DFT results

[DFT-PBEsol] Nb2IrRh in P4/mmm, Hf substituting for Nb, 1 in 16: substitution energy = -0.50 eV
[DFT-r2SCAN] La₂Zn₃Ge in Pmm2, Zn-site Cd (next to 2 Ge and 1 Zn), 1/12 substitution: electronic DOS in a window of about ±0.4 eV centered on the Fermi energy = 0.759 states/eV per atom
[BEEF-vdW] Fe₃CoAl₄ in P4/mmm, Al-site Pb (next to 4 Co and 4 Fe), 1/16 substitution: electronic DOS in a window of about ±0.4 eV centered on the Fermi energy = 0.927 states/eV per atom, spin polarisation near the Fermi level = -50.12 %, total spin magnetic moment of the cell = 6.436 Bohr magnetons, largest local magnetic moment (spin contribution) = 0.737 Bohr magnetons
[rVV10] (010) PuCoC₂ surface in Amm2, thickness t = 11.2 Å (remark: doubtful): total magnetic moment per atom = 1.24 μB/atom
[DFT-HSE06] (010) Cs₂SrZn₂Se₄ surface in C2/m, thickness t = 8.4 Å: surface energy σ = 0.41 J m-2
[DFT-HSE06] Ag₂Au₆Ga₂Sb in Cm (remark: doubtful): enthalpy of mixing ΔH_mix from the C2/m end members Au₈Ga₂Sb and Ag₈Ga₂Sb = -23.57 meV per atom
[DFT-r2SCAN] CaMg₆ZnO₈ in P4/mmm, neutral interstitial Li, vs. pure elements, 32 atoms/cell: E_f = 3.83 eV
[rVV10] alpha-NbO2 in I41/a, neutral Nb vacancy (site 2 of 2), 48-atom cell, Nb-rich (remark: doubtful: it includes the strain energy of another functional's geometry): E_f = 2.94 eV